compound; symmetry; case; theory; density of states within about 0.4 eV of the Fermi level [states/eV per atom]
BaCaMgZn; F-43m; neutral V_Mg, 32 atoms/cell; SOGGA; 0.861